First-principles data

Q: What does PBEsol on HSE06 geometries give for a carbon dopant on an oxygen site adjacent to a nitrogen dopant on an oxygen site in monoclinic zirconium(IV) oxide [#14] (charge state 0, total spin 1/2, O sites with CN = 4 (avg. O–Zr 2.21 Å) and CN = 3 (avg. 2.09 Å), point group ≈ C1) (remark: this charge is never the stable one)?
A: The net spin on all the C atoms is 0.33 electrons, the net spin on all the N atoms is 0.32 electrons, the net spin on all the O atoms is 0.14 electrons and the net spin on all the Zr atoms is 0.21 electrons.

Q: What does rev-vdW-DF2 give for one Pb atom on substrate-free monolayer 1H-TaS2 with an isolated O_S point defect in the top S sublayer (remark: not checked against measurements)?
A: The barrier to pass through the sheet from where it lands (from above) is 5.10 eV and the barrier to pass through the sheet from where it lands (from below) is 5.06 eV.

Q: What does HSE06 ΔSCF on r2SCAN+rVV10 geometries give for a Ru atom (in a molecule with no bond to the surface; bonded to 10 C) of intact adsorbed RuCp2 on hydroxylated α-Al2O3(0001) surface with 15.3 bridging OH groups per nm² (surface coverage 0.73 nm⁻²) (remark: not checked against measurements; less sure for a transition metal in a compound)?
A: The core-level Ru 3d5/2 binding-energy shift (relative to Ru bonded to 10 C in gaseous RuCp2) is -0.85 eV.

Task: estimate the r2SCAN+rVV10 result for the band of the symmetric C-H stretch of CH3 bonded to O (one mode per cell) at the reacting site after the step Si-H* + Hf(MeCp)2Me(OMe) → Si-Hf(MeCp)2(OMe)* + CH4 on Si(100)-(2×1), with one H on each dimer atom (1.2 nm² cell) (remark: not checked against measurements; the product may have lower forms).
Answer: infrared intensity (per cell, field normal to the surface) 11 km/mol

Task: estimate the HSE06 on r2SCAN geometries result for an O atom (bonded to 5 In; 2.97 Å from the defect) at interstitial H (charge +1; as a hydroxyl; nearest metals Ga at 2.6 Å, In at 2.7 Å, In at 2.8 Å, In at 2.8 Å and Ga at 3.1 Å) in a-InGaO (In:Ga = 2:1) (remark: such values missed their lab check; a learned potential made the glass).
Answer: quadrupole coupling C_Q of ¹⁷O 2.70 MHz

Task: estimate the optB88-vdW//rev-vdW-DF2 result for dissociation of adsorbed Rh(hfac)(CO)2 into adsorbed Rh(hfac)(CO) and adsorbed CO on Rh(111) carrying 7.6 preadsorbed O atoms per nm² (1.57 nm² cell, hfac: hexafluoroacetylacetonate) (remark: the same calculation in rev-vdW-DF2 missed its lab check on clean surfaces' barriers; the layer has a lower arrangement that the search missed; the layer rearranges into a higher form than its reference, and a lower one may exist; the search may have missed a lower arrangement of the layer).
Answer: energy of the transition state relative to the gas-phase reactant -1.52 eV and energy of the transition state less that on the clean surface, both relative to the gas 1.52 eV

Q: What does rev-vdW-DF2//r2SCAN+rVV10 give for the etch step CF4(g) → CF3 (on 1 P) + F (on 1 In) (CF4 breaking its C-F bond) on unpassivated InP(110) surface (lateral cell area of 1.47 nm²) (remark: not checked against measurements)?
A: The adsorption energy before reaction (negative if bound) is -0.16 eV and the reaction energy (from the separated reactants to the product) is -0.50 eV.

Q: What does r2SCAN give for one added atom of tungsten in molybdenum monophosphide (MoP) [#187] (Mo-site kick-out, with the displaced Mo kept in the cell)?
A: The Bader charge of W is 0.92 e, the magnetic moment of W is 0 μB, the relaxation volume is 25.5 Å³, the shortest W-P distance is 2.42 Å and the shortest W-Mo distance is 2.87 Å.

Q: What does binary-encounter-Bethe (BEB) theory on Hartree-Fock orbitals with an ωB97M-V threshold give for gaseous BCl(OMe) (name: chloro(methoxo)boron) (remark: this method missed its lab check)?
A: The peak total electron-impact ionization cross section is 8.90 Å².

Q: What does r2SCAN+rVV10 give for the band of the symmetric C-H stretch of CH2 bonded to two C (2 modes per cell) at the reacting site after the step O-H* + SiMe3(NC4H8) → O-SiMe2(NC4H8)* + CH4 on amorphous SiO2 with 4.1 OH/nm² (lateral cell size 1.5 nm²) (remark: one small patch, and a learned potential made the glass; the product may have lower forms)?
A: The mean length of the stretching bonds is 1.095 Å and the Cartesian force constant between the bond's two atoms (along the bond) is 29.4 eV/Å².

Q: What does ωB97M-V//r2SCAN+rVV10 give for the reaction ZrBr3* + F* + HBr(g) → ZrBr4* + HF(g) at a top Zr atom (originally bonded to 6 F; already out on the surface, 6.4 Å from its lattice site) on fluorinated monoclinic ZrO2(-111), with 18.0 F per nm² (in a rebuilt form of the surface, 1.33 nm² cell) (remark: not checked against measurements; a state may be metastable; the surface has many rebuilt forms, and lower ones may exist; the surface is metastable, as it has a lower form)?
A: The reaction energy of the ligand's uptake is 0.48 eV.

Task: estimate the r2SCAN-D4/SMD//B3LYP-D4 result for the aqueous oxidation of the Si-C bond of Si(OH)2F-CH3 (a cluster model of a low-k organosilicate) by peracetic acid (3 additional explicit water molecules, 1 M etchant, stepwise oxidation) (remark: this method missed its lab check).
Answer: Gibbs energy of the reactant complex relative to the separated reactants (25 °C) 10.7 kJ/mol, Gibbs energy of the intermediate relative to the separated reactants (adduct, 25 °C) 50.7 kJ/mol, Gibbs energy of the second transition state relative to the separated reactants (C-O forms, Si-C breaks and O-O breaks, 25 °C) 85.0 kJ/mol and Gibbs energy of the product complex relative to the separated reactants (25 °C) -315.8 kJ/mol

Q: What does HSE06 ΔSCF on r2SCAN geometries give for an O atom (of a hydroxyl; neighbours Zn at 1.97 Å (which has 4 O), Zn at 1.98 Å (4 O), Zn at 2.46 Å (5 O); H at 0.971 Å; 0.97 Å from the defect) at interstitial H (charge +1; as a hydroxyl; nearest metals Zn at 2.3 Å, Zn at 2.3 Å, Zn at 2.5 Å, Zn at 2.6 Å and Zn at 2.6 Å) in amorphous Ga-Zn oxide (Ga:Zn = 1:5) (remark: a learned potential made the glass; without the cell's charged background, about 0.2 eV higher per unit of positive charge)?
A: The core-level O 1s binding-energy shift (relative to its element's mean in the defect-free film) is 1.14 eV.

Task: estimate the r2SCAN result for a defect-free N site near the interface of Si3N4 on the Si(001) substrate (0.1 Å into the Si from interface 1, total charge +1, reaction: H in a bond of the channel → H on the interface's N) (remark: one path at one site in one model; the products have a lower arrangement; not checked against measurements).
Answer: reverse barrier 1.16 eV and reaction energy (final less initial state) -0.04 eV

Task: estimate the ωB97M-V//ωB97X-D3(BJ) result for the gas-phase ligand exchange TiHI3 + SiH4 → TiH2I2 + SiH3I (remark: not checked against measurements; the saddle lies below the separated products).
Answer: activation enthalpy at 298 K (from separated reactants, singlet path) 74.2 kJ/mol

Q: What does r2SCAN give for the 11 O atoms (those within 4 Å of the defect) at an O vacancy (charge +2; the missing O was bonded to 4 In and 1 Zn; nearest metals In at 2.3 Å, In at 2.3 Å, Zn at 2.4 Å, In at 2.4 Å and In at 2.5 Å) in a-InZnO (In:Zn = 2:1) (remark: not checked against measurements; a learned potential made the glass; without the cell's charged background, about 0.2 eV higher per unit of positive charge)?
A: The mean initial-state O 1s binding-energy shift (relative to the same atoms without the defect) is 0.34 eV.

Task: estimate the LDA result for anatase TiO2:Sc,H (2 Sc replacing Ti, 2 interstitial H, 8-formula-unit cell) (most stable configuration found, cell and ions fully relaxed, P-1 symmetry, ideal anatase axes (a ≤ b)) (remark: the same calculation in r2SCAN+rVV10 missed its lab check).
Answer: soft-mode share of the ionic permittivity along c 0.29

Task: estimate the PBEsol result for diffusion of the pair of substitutional S and a vacancy on Ru sites along the coincidence interface of RuAl(110) with Ti(0001) (commensurate 10:18 supercell, rotated 5.3°, with Ti strained -2.2%/-4.2%) (remark: the same calculation in r2SCAN missed its lab check; an idealized interface; metastable, as the host can rebuild around the defect; the defect's lowest form includes an antisite, and might come apart).
Answer: segregation energy from the same defect in bulk RuAl (negative if bound) -1.08 eV

Q: What does ωB97X-D3(BJ) give for gaseous Ta(GeH2Cl)(CH3)3Cl?
A: The dipole moment is 2.59 D.

Q: What does HISS give for a chlorine dopant on a carbon site adjacent to a vanadium dopant on a silicon site in 4H-carborundum [#186] (on the quasi-cubic site of C and the quasi-cubic site of Si, net spin 2 μB at charge +2 and 3 μB at charge +1) (remark: the spin is unsure; such values missed their lab check)?
A: The vertical emission energy if radiative (electron capture at charge +2) is 0.66 eV, the vertical photoionization energy (electron release from charge +1) is 1.85 eV, the vertical emission energy if radiative (hole capture at charge +1) is 1.83 eV and the vertical photoionization energy (hole release from charge +2) is 3.02 eV.

Task: estimate the HISS result for C on O's site with added H near the interface of amorphous Al2O3 on amorphous InGaZn4O7 (6.6 Å into the amorphous InGaZn4O7 from interface 1) (remark: one site in one model; the passivant doesn't stay bonded at the defect; includes a wider rearrangement of the stack; not checked against measurements).
Answer: binding energy (positive if bound) relative to a free H atom (Fermi level at the CBM of amorphous InGaZn4O7) 3.09 eV

Task: estimate the r2SCAN result for an extra Y atom in amorphous TiB2 (relaxed from the largest voids, mean over sites) (remark: this method missed its lab check; a learned potential made the glass; the glass settled further at some sites; single hops understate the barrier to diffusion).
Answer: barrier of the easiest single hop 4.15 eV and solution energy at the easiest hop's saddle (against bulk Y) 2.72 eV

Q: What does PBEsol give for an adsorbed antimony cluster of 6 atoms on clean GaAs(110) (most stable cluster geometry obtained, surface reaction not included) (remark: the same calculation in r2SCAN+rVV10 missed its lab check)?
A: The binding energy per atom against isolated adatoms (positive if bound) is 0.89 eV, the energy to detach one atom as an isolated adatom is 1.42 eV, the binding energy per atom against free atoms (positive if bound) is 3.12 eV, the energy to split into adsorbed clusters of 4 and 2 atoms is 1.08 eV and the energy to split into adsorbed clusters of 3 and 3 atoms is 2.03 eV.

Q: What does HSE06 give for the titanium interstitial in rhombohedral dibismuth triselenide (remark: this charge state isn't settled)?
A: The distance from the Ti atom to its nearest neighbour, Se (charge +4) is 2.57 Å, the distance from the Ti atom to its nearest neighbour, Se (charge +3) is 2.63 Å and the distance from the Ti atom to its nearest neighbour, Se (charge +2) is 2.72 Å.

Q: What does r2SCAN+rVV10 give for a C atom (in C4F5; bonded to F and 2 C; one of 2 alike) of reacted octafluorocyclobutane (split into C4F5 (on N and Si) and 3 × F (on Si)) on clean (0001) surface of β-Si3N4 (surface coverage 0.67 nm⁻²) (remark: the surface is metastable, as it has a lower form; other products may be lower)?
A: The bond length C-F is 1.30 Å, the shortest bond length C-C is 1.35 Å, the longest bond length C-C is 1.45 Å and the height above the adsorbate-free surface's top heavy atom is 2.9 Å.

Q: What does rev-vdW-DF2 give for the band of the symmetric Ru-C stretch of CH3 bonded to three Ru (one mode per cell) at the reacting site before the step Me* + H* → CH4 (earlier: CH4 dissociates at a bond to H) on bare ruthenium (0001) substrate (lateral cell size 1.0 nm²)?
A: The mean length of the stretching bonds is 2.286 Å.

Task: estimate the HSE06 on r2SCAN+rVV10 geometries result for zinc blende GaN with Sr on 12.5% of the cation sites and Zr on 12.5% of the cation sites (stress-free, one quasi-random Ga36Sr6Zr6N48 cell) (remark: not checked against measurements; sensitive to the k-mesh or electronic state).
Answer: energy relative to the wurtzite phase 48.2 meV per formula unit

Task: estimate the HSE06 result for S_Si with additional H near the SiO2/Si(001) interface of model 3 (in the silicon, 3.7 Å away from interface 1) (remark: one site in one model; this method missed its lab check).
Answer: isotropic Si-29 hyperfine coupling of the atom with the most spin (charge state 0) -289.0 MHz

Q: What does r2SCAN give for a titanium dopant on an yttrium site in cubic yttrium sesquioxide (Y site, CN = 6 (O), d_avg = 2.28 Å, M = 0 μB (q = +1), 1 μB (q = 0)) (remark: such values missed their lab check)?
A: The relaxation energy (charge +1, from the geometry of charge 0) is 1.13 eV, the Huang Rhys factor (charge +1, from the geometry of charge 0) is 19, the effective phonon energy (charge +1, along the +1/0 configuration coordinate) is 57 meV, the relaxation energy (charge 0, from the geometry of charge +1) is 1.10 eV, the Huang Rhys factor (charge 0, from the geometry of charge +1) is 19 and the effective phonon energy (charge 0, along the +1/0 configuration coordinate) is 53 meV.

Task: estimate the rev-vdW-DF2 result for an ordered monolayer of the carboxylic acid C7H5F9O2 (R-COOH → RCOO* + ½ H2, R = 1H,1H,2H,2H-perfluorohexyl) on adsorbate-free Pt(111) surface (2.5 molecules/nm², 1 per cell).
Answer: number of gauche bonds in the tails 0 per cell, mean number of bonds to the surface 2 per molecule and mean bond length from the molecule's O to the surface's Pt 2.10 Å

Q: What does r2SCAN+rVV10 give for the etch step Cl2(g) → Cl (on its neighbour Ge) + Cl (on the site's own Ge), with the surface's Ge-Ge (the named bond) parted (the first reaction of Cl2 near the Ge-Ge back bond of (*Ge)2GeF2; once the site has reacted with 1 F2) on Ge(111) with a full layer of F, one on each top Ge atom (lateral cell area of 1.25 nm²) (remark: an adsorbed atom starts beneath the surface)?
A: The Cl-Cl distance at the transition state (a bond that the reaction breaks) is 2.26 Å and the lower bound on the transition state's imaginary frequency is 60 cm-1.

Q: What does rev-vdW-DF2//r2SCAN+rVV10 give for the reaction Co* + 2 F* + 2 Hacac(g) → Co vacancy + Co(acac)2(g) + 2 HF(g) at a top Co atom (originally bonded to 5 F) on CoF2(110) (lateral cell area of 1.25 nm²) (remark: r2SCAN+rVV10 missed its lab check on which materials etch; another spin state is close in energy; its electronic state is in doubt)?
A: The overall reaction energy per atom removed is 1.94 eV.